hybrid DFT (HSE06) predicts that HfMo4O16Zr in C2, no. 5 (+1% biaxial strain parallel to (001), zero out-of-plane strain) has a calculated E_gap of 4.28 eV.